## 3R-niobium diselenide, -4.5% biaxial strain parallel to (0001)
rSCAN results
DOS within ~0.2 eV of E$_F$: 0.796 states/eV per atom
average band velocity magnitude at E$_F$: 2.755 10⁵ m/s